Within RPBE, α-cobalt metal (P6$_{3}$/mmc) is found to have a relaxed volume difference with respect to the rev-vdW-DF2 value of 4.9 %.